BaBAsO5 (P3121, No. 152) was studied in DFT-r2SCAN, where its κ_L along a at room temperature (BTE, r2SCAN) equals 0.83 W/(m K), its lattice contribution to the thermal conductivity along b at room temperature (Boltzmann transport, r2SCAN meta-GGA) equals 0.83 W/(m K), its lattice thermal conductivity along the c axis at room temperature (BTE, r2SCAN) equals 2.76 W/(m K), its κ-weighted median phonon MFP (r2SCAN, BTE, 300 K) equals 2.7 nm, its average LTC at room temperature excluding isotope scattering, from r2SCAN Boltzmann transport calculations equals 1.51 W/(m K) and its four-phonon scattering fraction for heat-carrying modes at room temperature from the Boltzmann transport equation with r2SCAN equals 28.1 %.
Within r2SCAN+rVV10, ordered BeTe0.75Se0.25 (P-4m2, No. 115) is found to have a κ_L along a at room temperature (BTE, r2SCAN) of 46.90 W/(m K), a lattice contribution to the thermal conductivity along b at room temperature (Boltzmann transport, r2SCAN meta-GGA) of 46.90 W/(m K), a lattice thermal conductivity along the c axis at room temperature (BTE, r2SCAN) of 33.13 W/(m K), a κ-weighted median phonon MFP (r2SCAN, BTE, 300 K) of 125.7 nm, an average LTC at room temperature excluding isotope scattering, from r2SCAN Boltzmann transport calculations of 59.70 W/(m K) and a four-phonon scattering fraction for heat-carrying modes at room temperature from the Boltzmann transport equation with r2SCAN of 6.8 %.
potassium gallium telluride (K3GaTe3) (P21/c, No. 14) was studied in DFT-r2SCAN, where its κ_L along a at room temperature (BTE, r2SCAN) equals 0.46 W/(m K), its lattice contribution to the thermal conductivity along b at room temperature (Boltzmann transport, r2SCAN meta-GGA) equals 0.39 W/(m K), its lattice thermal conductivity along the c axis at room temperature (BTE, r2SCAN) equals 0.39 W/(m K), its κ-weighted median phonon MFP (r2SCAN, BTE, 300 K) equals 16.1 nm, its average LTC at room temperature excluding isotope scattering, from r2SCAN Boltzmann transport calculations equals 0.42 W/(m K) and its four-phonon scattering fraction for heat-carrying modes at room temperature from the Boltzmann transport equation with r2SCAN equals 9.7 %.
Within DFT-r2SCAN, LaRhTeO6 (P-31c, No. 163) is found to have a κ_L along a at room temperature (BTE, r2SCAN) of 8.87 W/(m K), a lattice contribution to the thermal conductivity along b at room temperature (Boltzmann transport, r2SCAN meta-GGA) of 8.87 W/(m K), a lattice thermal conductivity along the c axis at room temperature (BTE, r2SCAN) of 6.14 W/(m K), a κ-weighted median phonon MFP (r2SCAN, BTE, 300 K) of 26.4 nm, an average LTC at room temperature excluding isotope scattering, from r2SCAN Boltzmann transport calculations of 8.01 W/(m K) and a four-phonon scattering fraction for heat-carrying modes at room temperature from the Boltzmann transport equation with r2SCAN of 3.8 %.
barium dysprosium palladium oxide (BaDy2PdO5) (P4/mbm, No. 127) was studied in DFT-r2SCAN, where its κ_L along a at room temperature (BTE, r2SCAN) equals 2.90 W/(m K), its lattice contribution to the thermal conductivity along b at room temperature (Boltzmann transport, r2SCAN meta-GGA) equals 2.90 W/(m K), its lattice thermal conductivity along the c axis at room temperature (BTE, r2SCAN) equals 3.86 W/(m K), its κ-weighted median phonon MFP (r2SCAN, BTE, 300 K) equals 10.0 nm, its average LTC at room temperature excluding isotope scattering, from r2SCAN Boltzmann transport calculations equals 3.24 W/(m K) and its four-phonon scattering fraction for heat-carrying modes at room temperature from the Boltzmann transport equation with r2SCAN equals 8.5 %.
beryllium zinc tin arsenide (BeZnSn2As4) (I-4, No. 82) was studied in DFT-r2SCAN, where its κ_L along a at room temperature (BTE, r2SCAN) equals 19.27 W/(m K), its lattice contribution to the thermal conductivity along b at room temperature (Boltzmann transport, r2SCAN meta-GGA) equals 19.27 W/(m K), its lattice thermal conductivity along the c axis at room temperature (BTE, r2SCAN) equals 16.63 W/(m K), its κ-weighted median phonon MFP (r2SCAN, BTE, 300 K) equals 211.3 nm, its average LTC at room temperature excluding isotope scattering, from r2SCAN Boltzmann transport calculations equals 19.46 W/(m K) and its four-phonon scattering fraction for heat-carrying modes at room temperature from the Boltzmann transport equation with r2SCAN equals 10.1 %.
Within r2SCAN+rVV10, GeS2 (P63mc, No. 186) is found to have a κ_L along a at room temperature (BTE, r2SCAN) of 13.08 W/(m K), a lattice contribution to the thermal conductivity along b at room temperature (Boltzmann transport, r2SCAN meta-GGA) of 13.08 W/(m K), a lattice thermal conductivity along the c axis at room temperature (BTE, r2SCAN) of 1.86 W/(m K), a κ-weighted median phonon MFP (r2SCAN, BTE, 300 K) of 36.0 nm, an average LTC at room temperature excluding isotope scattering, from r2SCAN Boltzmann transport calculations of 9.47 W/(m K) and a four-phonon scattering fraction for heat-carrying modes at room temperature from the Boltzmann transport equation with r2SCAN of 3.9 %.
Within DFT-r2SCAN, In2Si2O7 (C2/m) is found to have a κ_L along a at room temperature (BTE, r2SCAN) of 8.98 W/(m K), a lattice contribution to the thermal conductivity along b at room temperature (Boltzmann transport, r2SCAN meta-GGA) of 7.90 W/(m K), a lattice thermal conductivity along the c axis at room temperature (BTE, r2SCAN) of 10.51 W/(m K), a κ-weighted median phonon MFP (r2SCAN, BTE, 300 K) of 57.3 nm, an average LTC at room temperature excluding isotope scattering, from r2SCAN Boltzmann transport calculations of 9.23 W/(m K) and a four-phonon scattering fraction for heat-carrying modes at room temperature from the Boltzmann transport equation with r2SCAN of 12.2 %.